First-principles data

Formula  Case  Functional  Remark  C_Q(⁷¹Ga) [MHz]
amorphous InGaZnO4 (cooled at 3 K/ps)  Ga atom (bonded to 4 O; 3.47 Å from the defect) at interstitial H (charge +1; as a hydroxyl; nearest metals Zn at 2.5 Å, Zn at 2.6 Å, In at 2.7 Å, Zn at 2.9 Å and Zn at 3.0 Å)  HSE06 on r²SCAN geometries  such values missed their lab check; a learned potential made the glass; the sign means little, as η is near 1  16.7
amorphous gallium zinc oxide with an atomic Ga:Zn ratio of 2:1  Ga atom (bonded to 4 O at 1.78 to 1.88 Å), defect-free quenched configuration #1  r²SCAN with semicore states  such values missed their lab check; a learned potential made the glass  -19.8
amorphous InGaZnO_x (In/Ga/Zn molar ratio 3/1/1)  Ga atom (bonded to 4 O at 1.78 to 2.12 Å), defect-free quenched configuration #4  HSE06 on r²SCAN geometries  such values missed their lab check; a learned potential made the glass  38.4
amorphous indium gallium oxide with an atomic In:Ga ratio of 1:5  Ga atom (bonded to 4 O; 2.72 Å from the defect) at interstitial H (charge -1; as a hydroxyl; nearest metals Ga at 2.5 Å, In at 2.6 Å, Ga at 2.7 Å, Ga at 3.0 Å and Ga at 3.1 Å)  LAK on r²SCAN geometries  such values missed their lab check; a learned potential made the glass; metals trap two of the electrons, and in HSE06 such forms are almost never as stable as charge +1  12.0